Q: What does HSE06 give for PdOsAs2Se2 (No. 4)?
A: The theoretical band gap is 0.6 eV.

Q: What does r2SCAN give for BaIBr (No. 129)?
A: The magnetic moment per atom is 0.0 Bohr magnetons per atom.

Q: What does G0W0 from r2SCAN (with r2SCAN's spin-orbit coupling added) give for CsCl3 (No. 166)?
A: The theoretical G0W0+SOC direct band gap is 5.45 eV and the theoretical difference between the direct and fundamental band gaps (G0W0+SOC) is 0.12 eV.

Task: estimate the the learned potential PET-MAD, at its own relaxed structure and not DFT's result for ThZr2B6 (No. 191).
Answer: equilibrium volume predicted by a machine-learned interatomic potential 11.21 Å³ per atom, E_f (MLIP energies, MLIP-relaxed geometries) -0.899 eV atom⁻¹ and formation energy with respect to competing phases, with relaxations and energies from the same ML interatomic potential -3 meV per atom

Q: What does r2SCAN give for Cs2TeSe2 (No. 71)?
A: The magnetic moment per atom is 0.0 Bohr magnetons per atom.

Task: estimate the r2SCAN result for B3As2PO12 (No. 5).
Answer: theoretical lowest direct bandgap 5.60 eV

Task: estimate the r2SCAN result for PbBeGeO4 (Cm).
Answer: theoretical lowest direct bandgap 4.46 eV

Q: What does r2SCAN with spin-orbit coupling give for hexagonal Na3Bi (No. 194)?
A: The signed inversion gap at the r2SCAN level (positive if normal, negative if inverted) is -0.18 eV.